First-principles data

When CuHgInTe3 (Cm) (T = 300 K) is calculated with r²SCAN+rVV10, the median heat-carrier MFP is 72 nm, the thermal-conductivity-weighted median phonon group velocity is 1.6 km s⁻¹ and the median τ of heat-carrying phonons is 44 ps. When INZn2 (Pnma) (T = 300 K) is calculated with r2SCAN meta-GGA, the median heat-carrier MFP is 5.9 nm, the thermal-conductivity-weighted median phonon group velocity is 2.1 km s⁻¹ and the median τ of heat-carrying phonons is 2.8 ps.